Computed values

Zr-terminated orthorhombic perovskite-structured SrZrO3 (101)–Mo (110) interface by r2SCAN+rVV10 (remark: this method failed a lab check: a work of adhesion's change between two substrates) → interfacial work of separation 1.79 J m-2, W_ad (capped at 2γ_metal) 1.79 J m-2, contact angle 118 degrees
AlP (110) (F-43m)/ZnS (110) (F-43m) by r2SCAN+rVV10 → interfacial work of separation 1.89 J m-2, shortest interatomic distance across the interface 2.31 Å, interface dipole energy 0.12 eV
film of ScRe2 on 4H-SiC (0001) by r2SCAN with HSE06 band edges (remark: this method failed its lab check) → E_c − E_F at the interface 0.86 eV, E_F − E_v at the interface 2.28 eV
YPt3 (110) (Pm-3m)/La2TiO5 (100) (Pnma) by r2SCAN+rVV10 (remark: this method failed a lab check: work of separation) → interfacial work of separation 2.23 J m-2
Zn0.8125Cd0.1875S0.25Se0.75/Ge0.875Si0.125 heterojunction (substrate: GaAs(110)) by HSE06 + SOC (remark: this method failed a lab check: barrier for electrons) → barrier height for electrons going from Zn0.8125Cd0.1875S0.25Se0.75 to Ge0.875Si0.125 0.068 eV
a-SiO2/largely crystalline HfO2 with a dipole layer of mixed oxide, 50% Mg plus 50% V, dosed at 3.6×10¹⁴ cations cm⁻² by r²SCAN (remark: a learned potential made the glass; this method failed its lab check) → threshold-voltage change (ΔV_TH) -0.188 V, added thickness 1.318 Å, E_form per cation w.r.t. crystalline oxide 0.086 eV
2D heterostructure TeO2/SnS by HSE06 with r2SCAN's spin-orbit shift → calculated bandgap of SnS 2.126 eV, calculated bandgap of TeO2 3.665 eV
B in place of Si at the interface of CoSi2(111) on Si(111), type B, 1.95×10¹⁴ per cm² by HSE (remark: another sort of site lies lower; the contact is strongly strained; a lone dopant may differ; an idealized interface; the same calculation in r2SCAN failed its lab check) → energy change on moving the impurity from bulk silicon to the interface -0.26 eV, E_seg (relative to bulk CoSi2) -0.42 eV, partitioning energy (bulk CoSi2 minus bulk Si) 0.16 eV
I4/mcm BaTe2(112) on Amm2 BaTiO3(010) by r2SCAN+rVV10 → interfacial work of separation 0.95 J m-2, shortest interatomic distance across the interface 2.50 Å, interface dipole potential 0.04 eV
a-Mg0.7Sc0.3O1.15 gate dielectric on WSe2 monolayer by r2SCAN with hybrid band edges (remark: a learned potential made the glass; this method failed its lab check) → barrier height for electrons going from WSe2 to Mg0.7Sc0.3O1.15 2.326 eV, barrier height for holes going from WSe2 to Mg0.7Sc0.3O1.15 1.719 eV
PbHfO3/Sr0.5Ba0.5ZrO3 heterojunction (substrate: Sr0.5Ba0.5ZrO3(001)) by a dielectric-dependent hybrid + SOC → barrier height for holes going from PbHfO3 to Sr0.5Ba0.5ZrO3 1.117 eV, calculated bandgap of PbHfO3 3.086 eV, calculated bandgap of Sr0.5Ba0.5ZrO3 5.496 eV
a-Ta0.7Pr0.3O2.2 gate dielectric on GaN by dielectric-dependent PBE0 (remark: a learned potential made the glass; 4f levels left out) → calculated dielectric film band gap (E_g) 5.648 eV
HfO2 (001) (baddeleyite type)–Sb (0001) interface by r2SCAN+rVV10 (remark: this method failed a lab check: a work of adhesion's change between two substrates) → interfacial work of separation 0.47 J m-2, W_ad (capped at 2γ_metal) 0.47 J m-2
Si3Ge (112) (P-4m2) [diamond structure (110)]/GaAs (110) (F-43m) by r2SCAN+rVV10 with HSE06 band edges (remark: not checked against measurements) → barrier height for holes going from Si3Ge to GaAs -0.01 eV, barrier height for electrons going from GaAs to Si3Ge -0.50 eV
crystalline Hf3WC4/a-HfSiO4 stack, interfacial oxygen 7 nm⁻² by r²SCAN (remark: a learned potential made the glass; this method failed its lab check) → effective work function of the metal on the dielectric 4.381 eV
film of ZrW2 on Ge (110) by r²SCAN → specific interfacial energy -0.71 J m-2
film of WRh3 on F-terminated diamond (001) by r2SCAN with HSE06 band edges (remark: this method failed its lab check) → E_c − E_F at the interface 1.32 eV, E_F − E_v at the interface 3.98 eV
TiAl3 (001) (I4/mmm)/TiAlN2 (001) (P4/mmm) [rock salt (100)] by r2SCAN+rVV10 → interfacial work of separation 2.82 J m-2, shortest interatomic distance across the interface 2.24 Å, contact potential difference (CPD) 2.64 eV
film of YNi5 on 3C-SiC (001) by r²SCAN → specific interfacial energy 1.63 J m-2
Si3N4 (10-10) (P6_3/m)/SnSe (010) (Cmcm) by r2SCAN+rVV10 with HSE06 band edges → barrier height for holes going from Si3N4 to SnSe -1.41 eV, barrier height for electrons going from SnSe to Si3N4 3.89 eV
NiS (11-20) (R3m)/SnO (001) (P4/nmm) by r2SCAN+rVV10 (remark: this method failed a lab check: work of separation) → interfacial work of separation 0.40 J m-2
CuTe (001) (Pmmn)/C (100) (Fd-3m) contact by r2SCAN+rVV10 with HSE06 band edges (remark: this method failed a lab check: a barrier's change between two metals on one substrate) → E_c − E_F at the interface 3.81 eV, E_F − E_v at the interface 1.49 eV
BN (0001) (P6_3/mmc)/Pd3P2S8 (0001) (P-3m1) by r2SCAN+rVV10 → interfacial work of separation 0.13 J m-2, shortest interatomic distance across the interface 3.15 Å, interface dipole potential -0.06 eV
film of Ti3Ir on Si (001) by r²SCAN → specific interfacial energy 0.22 J m-2